When an ordered Hf0.25Zr0.75N(11-20) slab (P-6m2, No. 187) (film thickness 7.9 Å) is calculated with DFT (PBEsol), the electron work function is 3.8 eV.
We ran r2SCAN+D3(BJ) on a nanosheet of InBiPCl (R3m, No. 160) (2 ML) (remark: doubtful) and found that its electron work function is 5.4 eV.
When the (001) surface of Ni (Fm-3m) (5.2 Å film) is calculated with DFT (LDA), the electron work function is 5.1 eV. In the lab, the (001) surface of Ni (Fm-3m) shows a work function of 5.22 eV ((001) face).
We ran DFT (LDA) on a ScCu2N2I(11-20) slab (P-6m2, No. 187) (film thickness 4.8 Å) and found that its electron work function is 4.9 eV.
We ran vdW-DF on a HfZrCN(11-20) slab (R3m, No. 160) (film thickness 8.2 Å) and found that its electron work function is 2.9 eV.
We ran DFT (LDA) on the (100) surface of Au3In (Pmmn) (9.4 Å film) and found that its electron work function is 5.2 eV.
When a cubic tantalum carbide(110) slab (film thickness 14.3 Å) is calculated with SCAN, the electron work function is 4.1 eV. When TaC (Fm-3m) is measured, the work function is 3.7 eV (in vacuum, approximate).
We ran PBE+rVV10L on a (010) film of Ca2AgSi (about 8 Å thick (on the ordered crystal's own axes), with Hg for the outermost Ag) and found that its electron work function is 3.1 eV.
When the point defect S_As (6-fold site) in a sheet of arsenic telluride (1 out of 12) is calculated with PBE+rVV10L, the electron work function is 4.1 eV.
When a Sm-type lithium(11-20) slab (film thickness 4.6 Å) is calculated with DFT (PBEsol), the electron work function is 3.0 eV. As measured, Li (phase not stated) has a work function of 2.9 eV (polycrystal, not well substantiated, field emission).
When the point defect Bi_Te (next to 2 Mo and 1 W) in a sheet of ordered W0.5Mo0.5Te2 (1 out of 24) is calculated with DFT (PBEsol), the electron work function is 4.7 eV.
We ran DFT (PBE) on a Nb2CN(11-20) slab (P3m1, No. 156) (film thickness 6.6 Å) and found that its electron work function is 3.7 eV.